Compound & Space group & System & Method & Result \\
\hline
tetragonal AuScGe(100) surface & P4/nmm & slab thickness = 7.1 Å & DFT-PBE & mean distance to the nearest neighbour 2.722 Å; distance between the film's outermost nuclei 4.992 Å; shortest distance between two atoms 2.656 Å \\
elpasolite Cs2KScCl6 & Fm-3m & (110) surface, 15.7 Å film & DFT-PBE & mean distance to the nearest neighbour 2.781 Å; distance between the film's outermost nuclei 14.80 Å; shortest distance between two atoms 2.423 Å \\
tetragonal CaN$_2$(100) surface & I4/mmm & slab thickness = 8.9 Å & DFT-PBEsol & mean distance to the nearest neighbour 1.614 Å; distance between the film's outermost nuclei 7.290 Å; shortest distance between two atoms 1.205 Å \\
SrCd2Sb2 & P-3m1 & (11-20) surface, 9.6 Å film & DFT-PBE & mean distance to the nearest neighbour 2.974 Å; distance between the film's outermost nuclei 7.653 Å; shortest distance between two atoms 2.868 Å \\
orthorhombic ordered HgS$_{0.2}$Te$_{0.8}$(100) surface & Imm2 & slab thickness = 4.5 Å & DFT-PBEsol & mean distance to the nearest neighbour 2.645 Å; distance between the film's outermost nuclei 3.215 Å; shortest distance between two atoms 2.468 Å \\
monoclinic PtCoTi$_2$Si$_2$(010) surface & P2$_1$/m & slab thickness = 5.6 Å & DFT-PBEsol & mean distance to the nearest neighbour 2.387 Å; distance between the film's outermost nuclei 4.210 Å; shortest distance between two atoms 2.258 Å \\
monoclinic Ir$_5$Ru(010) surface & C2/m & slab thickness = 12.1 Å & DFT (LDA) & mean distance to the nearest neighbour 2.608 Å; distance between the film's outermost nuclei 10.50 Å; shortest distance between two atoms 2.568 Å \\
monoclinic BiSb$_3$Se$_4$Te$_2$ & Pm & nanosheet, 1L nanosheet & r²SCAN+D3(BJ) & mean distance to the nearest neighbour 2.813 Å; height between the outermost atoms 7.263 Å; lattice constant a 4.115 Å; lattice constant b 7.174 Å \\
monoclinic WNbSe$_3$S & Cm & nanosheet, 1L nanosheet & PBE+D3(BJ) & mean distance to the nearest neighbour 2.493 Å; height between the outermost atoms 3.416 Å; lattice constant a 6.654 Å; lattice constant b 11.56 Å \\
alpha-GeTe(11$\bar{2}$0) surface & R3m & slab thickness = 10.6 Å & DFT-PBE & mean distance to the nearest neighbour 2.734 Å; distance between the film's outermost nuclei 8.349 Å; shortest distance between two atoms 2.642 Å \\
tetragonal NiIrLaAs$_2$(100) surface & P4/nmm & slab thickness = 6.5 Å & DFT-PBE & mean distance to the nearest neighbour 2.542 Å; distance between the film's outermost nuclei 4.847 Å; shortest distance between two atoms 2.306 Å \\
orthorhombic ordered NiGe$_{0.5}$Si$_{0.5}$(100) surface & Pmn2$_1$ & slab thickness = 10.2 Å & DFT-PBE & mean distance to the nearest neighbour 2.301 Å; distance between the film's outermost nuclei 8.635 Å; shortest distance between two atoms 2.241 Å \\
orthorhombic MoWGeSi$_3$(010) surface & Amm2 & slab thickness = 9.1 Å & DFT-PBEsol & mean distance to the nearest neighbour 2.535 Å; distance between the film's outermost nuclei 7.250 Å; shortest distance between two atoms 2.495 Å \\
W2MoS6 & Cm & sheet, 2 layers & PBE+D3(BJ) & mean distance to the nearest neighbour 2.405 Å; height between the outermost atoms 9.203 Å; mean spacing of the layers 6.053 Å \\
orthorhombic Sn$_4$Cu(110) surface & Ccce & slab thickness = 5.6 Å & DFT-PBEsol & mean distance to the nearest neighbour 2.662 Å; distance between the film's outermost nuclei 4.482 Å; shortest distance between two atoms 2.642 Å \\
orthorhombic NbTaSc$_2$O$_8$(001) surface & Immm & slab thickness = 3.4 Å & DFT-PBEsol & mean distance to the nearest neighbour 1.999 Å; distance between the film's outermost nuclei 2.492 Å; shortest distance between two atoms 1.985 Å \\
cubic NiSi$_2$(111) surface & Fm$\bar{3}$m & slab thickness = 12.4 Å & DFT-PBEsol & mean distance to the nearest neighbour 2.316 Å; distance between the film's outermost nuclei 10.70 Å; shortest distance between two atoms 2.297 Å \\
hexagonal ordered Mg$_{0.5}$Zn$_{0.5}$Se(10$\bar{1}$0) surface & P6$_3$mc & slab thickness = 3.5 Å & DFT-PBEsol & mean distance to the nearest neighbour 2.395 Å; distance between the film's outermost nuclei 2.501 Å; shortest distance between two atoms 2.356 Å \\
LiAgF2 & Pmn21 & (100) surface, 7.8 Å film & DFT-PBE & mean distance to the nearest neighbour 1.957 Å; distance between the film's outermost nuclei 6.394 Å; shortest distance between two atoms 1.812 Å \\
NiCu & C2/m & (100) surface, 4.0 Å film & DFT-PBEsol & mean distance to the nearest neighbour 2.421 Å; distance between the film's outermost nuclei 2.083 Å; shortest distance between two atoms 2.366 Å \\
orthorhombic NiCo$_2$Fe$_3$(010) surface & Cmmm & slab thickness = 11.7 Å & DFT-PBE & mean distance to the nearest neighbour 2.431 Å; distance between the film's outermost nuclei 9.878 Å; shortest distance between two atoms 2.361 Å \\
orthorhombic NbTi$_2$N$_3$(001) surface & Immm & slab thickness = 4.5 Å & DFT-PBEsol & mean distance to the nearest neighbour 2.067 Å; distance between the film's outermost nuclei 3.022 Å; shortest distance between two atoms 2.003 Å \\
rock salt LiCl(110) surface & - & slab thickness = 7.2 Å & DFT-r2SCAN & mean distance to the nearest neighbour 2.392 Å; distance between the film's outermost nuclei 5.560 Å; shortest distance between two atoms 2.365 Å \\
α-Ga$_2$O$_3$(0001) surface & - & slab thickness = 11.2 Å & DFT-PBEsol & mean distance to the nearest neighbour 1.888 Å; distance between the film's outermost nuclei 9.144 Å; shortest distance between two atoms 1.780 Å \\
orthorhombic AuRbS(100) surface & Cmcm & slab thickness = 9.9 Å & DFT-PBEsol & mean distance to the nearest neighbour 2.633 Å; distance between the film's outermost nuclei 6.603 Å; shortest distance between two atoms 2.301 Å \\
monoclinic BiCdS$_2$Br(100) surface & C2/m & slab thickness = 19.9 Å & DFT-r2SCAN & mean distance to the nearest neighbour 2.618 Å; distance between the film's outermost nuclei 17.96 Å; shortest distance between two atoms 2.493 Å \\
trigonal La$_2$PI$_2$ & P$\bar{3}$m1 & nanosheet, 1L nanosheet & PBE+D3(BJ) & mean distance to the nearest neighbour 3.076 Å; height between the outermost atoms 7.498 Å; lattice constant a 4.279 Å \\
ordered Sc$_{0.5}$In$_{0.5}$N & - & thin (110)-oriented layer, film thickness ~9 Å, {100}-oriented with respect to the parent cubic axes, Y in place of the outermost Sc & DFT-PBEsol & mean distance to the nearest neighbour 2.251 Å; height between the outermost atoms 7.092 Å; distance from a replaced site to the nearest atom of the rest of the film 2.282 Å \\
MgZrSb2 & R-3m & (11-20) surface, 6.0 Å film & DFT-PBEsol & mean distance to the nearest neighbour 2.868 Å; distance between the film's outermost nuclei 4.462 Å; shortest distance between two atoms 2.816 Å \\
tetragonal NiPtCo(100) surface & P4/nmm & slab thickness = 5.3 Å & DFT-PBEsol & mean distance to the nearest neighbour 2.422 Å; distance between the film's outermost nuclei 4.864 Å; shortest distance between two atoms 2.325 Å \\
rhombohedral Zn$_4$MgS$_4$Se(11$\bar{2}$0) surface & R3m & slab thickness = 5.9 Å & DFT-PBE & mean distance to the nearest neighbour 2.326 Å; distance between the film's outermost nuclei 4.614 Å; shortest distance between two atoms 2.263 Å \\
rock-salt CdS & Fm-3m & (110) surface, 17.2 Å film & DFT-PBEsol & mean distance to the nearest neighbour 2.631 Å; distance between the film's outermost nuclei 15.30 Å; shortest distance between two atoms 2.566 Å \\